Simulation summary

Compound  Symmetry  Method  Enthalpy of formation [eV atom⁻¹]  experimental value
MnSeO3 (manganese selenite)  No. 62  r²SCANh  -1.4  MnSeO3 (amorphous): formation enthalpy = -165.9 kcal/mol (298 K, solution calorimetry)
Sm2PdO4  No. 64  r2SCAN  -2.9  -
Ba2As2O7  P-1  r2SCAN  -2.3  -
TlZnAsO4  No. 4  r2SCAN  -1.4  -